DFT results

Na2Mn2AsSb [P4mm], +1.2% uniaxial strain along [110] by PBEsol → unit-cell parameter a 4.184 angstrom, c lattice constant 7.217 angstrom, D_calc 4.635 g/cm3, mean nearest-neighbor separation 2.735 angstrom, distance from sodium to the closest atom in its first coordination shell 3.102 angstrom, maximum distance from Na to its first-shell neighbors 3.661 angstrom
EuGa2S2Se2 [Pm] by PET-OMat-S (machine-learned potential) → min. optical phonon freq. at Γ (imag. as negative) 42.20 cm⁻¹
Sn11VO24 [#25], on the lattice of Zr11VO24 by PBE (remark: doubtful) → density of electronic states g(E) within roughly 0.4 eV on either side of the Fermi level 0.085 states/eV per atom
Cs2SrV4O12 [P4/mmm], at 6 GPa by HSE06 → computed minimum vertical band gap 4.224 eV
NaCo5O3F5 [Cm] by PBE (remark: not the ground state) → formation energy per atom -1.30 eV atom⁻¹
W4NS [#119] by PBEsol → density of electronic states g(E) within roughly 0.2 eV on either side of the Fermi level 0.800 states/eV per atom
LiHgCl3 [#221] by PET-MAD-S 1.6 (machine-learned potential) → volume per atom 28.9 Å^3/atom
HfSi2 [#71] by MACE-MPA-0 (machine-learned potential) (remark: doubtful: it relaxed to a cell whose proportions differ from the given one's by over 8%) → incompressibility 131 GPa
K2LiLuCl6 [R-3m] by WC → formation energy per atom -2.20 eV atom⁻¹
Mg2AuIn [#25] by PET-OMat-S (machine-learned potential) → incompressibility 54 GPa
CrMnB8 [C2/m] by r2SCAN → net magnetization 0.07 μB per atom
SrCoNO2 [#123], +0.8% uniaxial strain along [110] by PBEsol (remark: doubtful) → near-E_F spin polarization -38.62 %, largest on-site spin moment 0.378 μ_B
ScInGaN3 [#44], +2.4% biaxial strain in the (001) plane by B3LYP → computed minimum vertical band gap 2.965 eV
ordered Hf0.5Zr0.5N [#59], +1% biaxial strain in the (001) plane by SevenNet-0 (machine-learned potential) → volume per atom 12.1 Å^3/atom
YLuH6O6 [#174] by PBE → volume per atom 8.7 Å^3/atom
NaLuO2 [#166] by PBEsol → electron effective mass m* 0.36 m₀
MnZnO2 [#26] by PBE → unit-cell parameter a 3.336 angstrom, b-axis length 5.789 angstrom, c lattice constant 5.392 angstrom, D_calc 4.857 g/cm3, mean nearest-neighbor separation 2.021 angstrom, distance from oxygen to the closest atom in its first coordination shell 2.006 angstrom
In3Se2S, 2D sheet, +1.5% biaxial strain in its plane by r2SCAN (remark: doubtful) → EA 4.54 eV
ordered Hf0.5Ti0.5Cl4 [#3] by SevenNet-l3i5+D3(BJ) (machine-learned potential) → formation energy per atom -1.81 eV atom⁻¹
Pb2TiTaO6 [#123], +1% uniaxial strain along [100] by PBEsol (remark: doubtful) → largest on-site spin moment 0.348 μ_B
ordered Zr0.5Ti0.5S2 [#164], +2.4% biaxial strain in the (0001) plane, other dimensions held by MACE-MPA-0+D3(BJ) (machine-learned potential) (remark: without LO-TO splitting) → highest phonon wavenumber at q = 0 (without LO–TO splitting) 325 cm⁻¹
chalcopyrite CuGaTe2 [I-42d], -0.8% biaxial strain in the (001) plane by PBE → computed minimum vertical band gap 0.205 eV [experiment: unstrained CuGaTe2 (chalcopyrite, I-42d): band gap 1.24 eV (direct)]
Mn6AgCu2O12 [#147] by r2SCAN → largest on-site spin moment 3.620 μ_B
Ti2Cl3Br3, sheet by PBE → net magnetization 0.25 μB per atom
NaBiS2 [#166] by MACE-MPA-0 (machine-learned potential) → total energy with respect to the P4/mmm structure -99.47 meV per atom
TaNbO5 [Pm], +3% uniaxial strain along [001], other dimensions held by PBE (remark: doubtful) → electron effective mass m* 0.55 m₀
ordered CdS0.5Se0.5 [#187] by r2SCAN → unit-cell parameter a 3.933 angstrom, c lattice constant 6.567 angstrom, D_calc 6.340 g/cm3, mean nearest-neighbor separation 2.788 angstrom, distance from cadmium to the closest atom in its first coordination shell 2.773 angstrom, maximum distance from Cd to its first-shell neighbors 3.382 angstrom
NiAg [#166], at 1.5 GPa by PBEsol → average Fermi velocity 3.273 10⁵ m/s, largest on-site spin moment 0.319 μ_B
Pt2Ni6GeSi7 [#6] by PBE → density of electronic states g(E) within roughly 0.4 eV on either side of the Fermi level 0.307 states/eV per atom
TiSnSe4, 2D sheet, +4% biaxial strain in its plane by PBEsol → work function 6.02 eV
TiWAl10 [#149] by PBEsol (remark: doubtful) → volume per atom 15.5 Å^3/atom
RuNiSi4 [#166], at 12 GPa by r2SCAN → volume per atom 13.1 Å^3/atom